With r²SCAN, we obtain for Mn4ScLuC4 (F222, No. 22) (+3.6% (001) biaxial strain, out-of-plane dimension fixed) a near-Fermi-level density of states (DOS, window half-width ≈ 0.2 eV) of 0.761 states/eV per atom and a ⟨σ_∥⟩ (tension positive) of 17.80 GPa.